A Zn_Ga center in hexagonal LaCo₄Ga (P6̄m2) (site fraction 1/6) was studied in PBEsol+DMFT, where its maximum long-time d-shell magnetic moment in the paramagnetic phase equals 0.725 Bohr magnetons and its largest instantaneous d-shell magnetic moment equals 1.594 Bohr magnetons. Within PBEsol+DMFT, the orthorhombic Co₄Ni₃ (110) surface (Immm) (4.0 Å thick) is found to have a maximum long-time d-shell magnetic moment in the paramagnetic phase of 1.234 Bohr magnetons, a largest instantaneous d-shell magnetic moment of 1.744 Bohr magnetons and a quasiparticle mass enhancement of 2.954. Within PBEsol+DMFT, a Fe_Co center in tetragonal CoPd₂Al₃ (P4/mmm) (site fraction 1/4) is found to have a maximum long-time d-shell magnetic moment in the paramagnetic phase of 0.327 Bohr magnetons and a largest instantaneous d-shell magnetic moment of 1.653 Bohr magnetons. Within PBEsol+DMFT, the tetragonal LaFeSn₃ (100) surface (I4mm) (7.0 Å thick) is found to have a maximum long-time d-shell magnetic moment in the paramagnetic phase of 2.109 Bohr magnetons and a largest instantaneous d-shell magnetic moment of 2.444 Bohr magnetons.